In3AlSbN3 in Pmm2, no. 25 by PBE -> volumetric mass density 5.989 g cm⁻³, mean distance to the closest neighbouring atom 2.158 Å, a-axis length 3.698 Å, lattice parameter b 7.344 Å, c-axis lattice parameter 5.464 Å, mean N-site bond distance (CN = 4) 2.200 Å